Formula	Space group	System	Method	Remark	Result
Cu$_{4}$S$_{3}$Br	Pmn2$_{1}$	-	r2SCAN meta-GGA	-	density 4.80 g/cm³; energy above competing phases 13 meV/atom; cohesive energy 3.53 eV/atom; states at Fermi level 0.69 per eV per atom
Ba3Ni2O6	I4/mmm	-	r2SCAN+DMFT at 600 K, paramagnetic	-	largest instantaneous local moment along one axis by DMFT 1.43 μB; paramagnet's largest lasting local moment along one axis by DMFT 0.88 μB; gap of the paramagnet by DMFT 0.0 eV
Ga2BiSb	I-42d	-	HSE06 with spin-orbit coupling	-	narrowing of HSE06's band gap by spin-orbit coupling 0.00 eV; band gap by HSE06 without spin-orbit coupling 0.00 eV
Zn$_{4}$BeS$_{5}$	I$\bar{4}$m2	-	HSE06 hybrid DFT	-	theoretical band gap 3.76 eV
LiHgPS4	I-4	(100) surface	r2SCAN meta-GGA	-	surface energy 0.20 J/m²
Hf$_{8}$C$_{3}$N$_{4}$	C2/m	-	r2SCAN meta-GGA	-	bulk modulus 246 GPa
Al$_{2}$VO$_{5}$	Cmcm	-	r2SCAN+U	the magnetic order is undecided	magnetic moment 0.12 μB per atom
Fe$_{8}$O$_{9}$	P1	-	HSE06 hybrid DFT	-	largest atomic moment 3.93 μB; magnetisation 0.00 T
MnNi3Ga	Immm	-	r2SCAN meta-GGA	-	volume 11.6 Å³ per atom
Tl$_{4}$SI$_{2}$	Pbam	-	HSE06 hybrid DFT	-	theoretical least direct gap 1.79 eV
(120)-oriented ABW-type LiZnPO$_{4}$·H$_{2}$O surface	-	-	r2SCAN+rVV10	-	surface energy 0.68 J/m²
Ba$_{3}$ZnSi$_{3}$	Imm2	-	r2SCAN meta-GGA	-	formation energy -0.49 eV per atom
GeAs$_{2}$S$_{6}$	R3	-	r2SCAN+rVV10	-	density 3.37 g/cm³; energy above competing phases 196 meV/atom; cohesive energy 3.22 eV/atom
Ni$_{6}$AlGe	Fm$\bar{3}$m	-	r2SCAN meta-GGA	-	magnetic moment 0.15 μB per atom
Rb4OBr2	I4/mmm	-	r2SCAN+rVV10	-	magnetic moment 0.00 μB per atom
LaIn$_{3}$S$_{6}$	P2$_{1}$/m	-	r2SCAN meta-GGA	the crystal is unstable	energy to give off solid S 0.55 eV per S atom